MgZr3, (111)-oriented film, about 10 Å thick / DFT-PBE / work function φ: 4.01 eV
In3GaTeSe3 in P3m1, neutral In vacancy (site 1 of 3), 32-atom cell / optB88-vdW (remark: doubtful) / M_tot per cell: 0.161 μB / highest spin moment of any atom: 0.012 μB
Mg5ZnO6, (100)-oriented film, about 13 Å thick, with Sn for the outermost Mg / HSE06@PBE / computed VBM–CBM gap: 2.39 eV
ScZnInO4 in R3m / DFT (LDA) / computed widest gap in the density of states around EF: 1.722 eV / computed energy separation between the highest filled and lowest empty states: 1.722 eV
GeSi3O8 in Cmmm, Ga_Si defect (site 2 of 2), 1 in 6 / DFT-r2SCAN / substitution energy: 4.57 eV
cubic antiperovskite Na3OCl, Pb_Na defect, 1 in 24 / LAK / M_tot per cell: 1 μB / highest spin moment of any atom: 0.274 μB
Zr2SnSiO8 in I-4m2, Al_Si defect, 1 in 4 / DFT-PBE / substitution energy: 2.26 eV
Mo2WO9 in Cmmm / PET-OMAD-S (machine-learned potential) / arithmetic mean of the Voigt and Reuss shear moduli: 105.2 GPa / isotropic Young's modulus in the Voigt–Reuss–Hill (VRH) scheme: 261.4 GPa / Γ-point frequency of the computational cell's topmost phonon branch: 928.5 cm-1 / Poisson's ratio νH in the Hill approximation: 0.243 / aggregate compressional wave velocity VP: 8.024 km s⁻¹ / transverse elastic wave velocity in the polycrystal: 4.678 km s⁻¹
Bi2Sb2Se3Te3 in Cm / DFT-PBE / volume: 33.2 Å^3/atom
Ga3Al2PSb4 in Imm2 / DFT-PBEsol / length of lattice vector a: 4.246 Å / unit-cell parameter b: 4.251 Å / unit-cell edge length c: 29.86 Å / calculated density: 4.812 g cm⁻³ / mean nearest-neighbour (NN) spacing: 2.577 Å / shortest nearest-neighbor distance: 2.450 Å
TaMoSe4 in P-6m2, Cl_Se defect (next to 3 Ta), 1 in 16 / vdW-DF-C09 (remark: doubtful: it includes the strain energy of another functional's geometry) / substitution energy: -1.35 eV
lonsdaleite germanium, under -2% of biaxial strain in the (0001) plane / DFT (LDA) / computed energy separation between the highest filled and lowest empty states: 0.000 eV